First-principles data

According to r²SCAN with HSE06 band edges, TiAl3 on H-terminated diamond(111) (remark: this method failed its lab check) has an n-type barrier height of 4.78 eV and a p-type barrier height of 0.52 eV.

According to r2SCAN, the ZrB₂/diamond (111) interface has an interfacial energy σ of 3.63 J m-2.